First-principles data

compound; space group; functional; result; observed
Ba(OH)2·3H2O; Pm; r2SCAN+rVV10; "calculated density 3.23 g/cc; energy relative to the most stable decomposition products 37 meV/atom; cohesive energy of the solid 3.89 eV/atom"; -
LuGeSi; I4_1/amd; GGA-PBE; "calculated density 7.85 g/cc; energy relative to the most stable decomposition products 20 meV/atom; cohesive energy of the solid 4.68 eV/atom; total density of states (TDOS) at E_F 0.39 per eV per atom"; -
Li2TiO3; C2/m; r2SCAN+U; "calculated density 3.44 g/cc; energy relative to the most stable decomposition products -55 meV/atom"; Li2TiO3 (C2/c): density = 3.42 g/cm³
FeBrCl2; C2/m; r2SCAN+U; "calculated density 3.29 g/cc; energy relative to the most stable decomposition products -1 meV/atom"; -
TaMoO4; C2/m; r²SCAN; "calculated density 8.15 g/cc; energy relative to the most stable decomposition products 62 meV/atom; cohesive energy of the solid 6.69 eV/atom"; -
RbFe2Cl2F5; P2_1/m; r2SCAN+rVV10; "calculated density 3.15 g/cc; energy relative to the most stable decomposition products 75 meV/atom; cohesive energy of the solid 4.09 eV/atom"; -
LiBH4; P4_2/nmc; GGA-PBE; "calculated density 0.69 g/cc; energy relative to the most stable decomposition products 35 meV/atom; cohesive energy of the solid 3.13 eV/atom"; LiBH4 (Pnma): density = 0.666 g/cm³
NiCoAl2S4; I-4; r²SCAN; "calculated density 3.50 g/cc; cohesive energy of the solid 4.40 eV/atom"; -
Ru2ClF5; C2; r2SCAN+rVV10; "calculated density 5.16 g/cc; energy relative to the most stable decomposition products 32 meV/atom; cohesive energy of the solid 4.05 eV/atom"; -
NaMgGaF6; R3; r2SCAN+U; calculated density 3.52 g/cc; -
Li2AlRhS4; P2_1/m; r²SCAN; "calculated density 3.31 g/cc; energy relative to the most stable decomposition products 281 meV/atom; cohesive energy of the solid 3.94 eV/atom"; -
Mn4NiRh2Pd; I4/mmm; r²SCAN; "calculated density 8.83 g/cc; energy relative to the most stable decomposition products 23 meV/atom; cohesive energy of the solid 4.48 eV/atom; total density of states (TDOS) at E_F 0.27 per eV per atom"; -
LuZnPSe; P3m1; r²SCAN; "calculated density 6.67 g/cc; energy relative to the most stable decomposition products 37 meV/atom; cohesive energy of the solid 4.21 eV/atom"; -
CrMo2O8; C2/m; r2SCAN+U; calculated density 3.89 g/cc; -
Ca4N5; Pbam; GGA-PBE; "calculated density 2.82 g/cc; energy relative to the most stable decomposition products 0 meV/atom; cohesive energy of the solid 4.40 eV/atom; total density of states (TDOS) at E_F 0.47 per eV per atom"; -
BaCu2S2; C2/m; r²SCAN; "calculated density 4.15 g/cc; cohesive energy of the solid 4.24 eV/atom"; -